Calculated properties

crystal  space group  case  theory  result
SnRh4Mg2Ge  P4/mmm, No. 123  neutral germanium-on-magnesium antisite defect (Ge_Mg) (14-fold site), supercell of 32 atoms  r2SCAN  density of states within about 0.4 eV of the Fermi level 0.474 states/eV per atom
(110)-oriented Al4CuNi2Pt surface  P4mm, No. 99  10.3 Å thin film  vdW-DF  work function 4.54 eV